Calculated properties

## Mg2Si5O12 (Ima2)
r2SCAN results
theoretical band gap: 5.73 eV

## MnGe2O6 (P42/mnm), start: r²SCAN
DFT (r2SCAN) results
band gap of the r2SCAN run from which G0W0 starts: 1.72 eV

## (0001) Zr2BSe surface (R-3m)
r2SCAN results
surface energy: 1.29 J/m²

## Al8C5S2 (P-3m1)
rev-vdW-DF2 results
net moment: 0.00 μB per atom

## Hf3Al7Si2 (I-4m2)
r2SCAN results
volume: 16.3 Å³ per atom

## AgZn2GaSe4 (I-42m), carriers: electrons
PBEsol, with the gap widened to HSE06's results
electronic permittivity with the gap widened to HSE06's: 6.8
static permittivity with the gap widened to HSE06's: 9.8

## Ba2Ir3O9 (I23)
r2SCAN results
energy of formation: -1.59 eV per atom

## Pd5BH4 (C2/m)
r2SCAN results
bulk modulus: 155 GPa

## Nb3TeI2Br2Cl3 (Cm)
r2SCAN+rVV10 results
energy of formation: -1.12 eV per atom

## GaGeCN (P3m1), (10-13) surface
r2SCAN results
remark: may be polar
surface energy: 2.39 J/m²

## Cs2Hg15Cd2 (R-3m)
r2SCAN results
ratio of the second-greatest to the greatest of the three principal plasma energies: 0.88
share of sunlight that a flat surface absorbs: 41 %
transmittance of daylight through a film 10 nm thick: 19 %
plasmonic quality −ε1/ε2 at 633 nm: 0.08
reflectance at 633 nm: 59 %
contrast of the reflectance between polarisations at 633 nm: 12 points

## La2RhIrB2 (P21)
r2SCAN results
energy of formation: -0.74 eV per atom